First-principles data

Compound, Symmetry, Functional, Remark, "E_mix (ref. MgB2H8 and CdB2H8, both P42nm) [meV per atom]"
MgCdB4H16, "Cmm2, no. 35", PBE0, doubtful: it includes the strain energy of another functional's geometry, 0.363